Formula	Symmetry	Method	Result
Cs2Dy2SSe3	#156	r2SCAN+rVV10	average net Bader charge per Cs atom 0.77 e; average net Bader charge per Dy atom 1.92 e; average net Bader charge per Se atom -1.33 e; average net Bader charge per S atom -1.39 e
MgCoRhGa intermetallic	#216	DFT (r2SCAN)	average net Bader charge per Mg atom 1.59 e; average net Bader charge per Co atom -0.38 e; average net Bader charge per Rh atom -1.38 e; average net Bader charge per Ga atom 0.17 e
CaZnPb	P63mc	DFT (r2SCAN)	average net Bader charge per Ca atom 1.36 e; average net Bader charge per Zn atom -0.27 e; average net Bader charge per Pb atom -1.09 e
KScGeCl6	P-31c	r2SCAN+rVV10	average net Bader charge per K atom 0.87 e; average net Bader charge per Sc atom 2.01 e; average net Bader charge per Ge atom 1.21 e; average net Bader charge per Cl atom -0.68 e